Computed values

BaRu4Sb12 [Im-3] by DFT-r2SCAN → Re εr at 633 nm wavelength 25, dielectric loss factor ε″ at 633 nm wavelength 14
Y3Ir2 [R-3c] by DFT-r2SCAN → Re εr at 633 nm wavelength 4.1, dielectric loss factor ε″ at 633 nm wavelength 17
Ge2Mg4PdRh [P-6m2] by DFT-r2SCAN → Re εr at 633 nm wavelength -0.62, dielectric loss factor ε″ at 633 nm wavelength 20
Ba2Pd7 [R-3m] by DFT-r2SCAN → Re εr at 633 nm wavelength -0.10, dielectric loss factor ε″ at 633 nm wavelength 19
Ca2CuNRh [P4/mmm] by DFT-r2SCAN → Re εr at 633 nm wavelength -3.6, dielectric loss factor ε″ at 633 nm wavelength 14
AlNi6Ti [P4/mmm] by DFT-r2SCAN → Re εr at 633 nm wavelength -14, dielectric loss factor ε″ at 633 nm wavelength 41
CuIn2S4 [Fd-3m] by DFT-r2SCAN → Re εr at 633 nm wavelength 3.7, dielectric loss factor ε″ at 633 nm wavelength 0.69
AlLaPt [P-62m] by DFT-r2SCAN → Re εr at 633 nm wavelength 0.63, dielectric loss factor ε″ at 633 nm wavelength 16